Simulation summary

Within DFT (PBEsol), SnHgAg₂S₂Se₂ (C2) is found to have an E_f of -0.2 eV/atom.
Within MS-B86bl, Au2PSe (R-3m) (remark: doubtful: it includes the strain energy of another functional's geometry) is found to have an E_f of 0.2 eV/atom.
HfSnO4 (P4/nmm) was studied in DFT (r2SCAN), where its E_f equals -2.7 eV/atom.
Within BLYP, InSr₈N₄ (R-3m) is found to have an E_f of -0.8 eV/atom.
Within MACE-MPA-0+D3(BJ) (machine-learned potential), MgBa₂B₂O₆ (R-3m) is found to have an E_f of -3.0 eV/atom.
Sn₂S₃ (R-3m) was studied in rVV10, where its E_f equals -0.5 eV/atom. In the lab, Sn2S3 (orthorhombic, Pnma) shows a formation enthalpy of -263.6 kJ/mol (298 K).
PtLaIn₂ (Cmcm) was studied in DFT (PBEsol), where its E_f equals -0.8 eV/atom.
AlCr₄N₃ (P6₃/mmc) was studied in DFT (r2SCAN), where its E_f equals -0.6 eV/atom.
Within DFT-LDA, InZn₂La₄ (R-3m) is found to have an E_f of -0.2 eV/atom.
Within DFT-LDA, ordered Ba₀.₅Ca₀.₅Mg₂Sb₂ (Cmme) (remark: doubtful: it includes the strain energy of another functional's geometry) is found to have an E_f of -0.7 eV/atom.
CdCu₂GeS₄ (Aem2) was studied in WC (remark: doubtful: it includes the strain energy of another functional's geometry), where its E_f equals -0.4 eV/atom.
Within DFT (PBEsol), Ni₂ZrGe₃ (I4/mmm) is found to have an E_f of -0.6 eV/atom.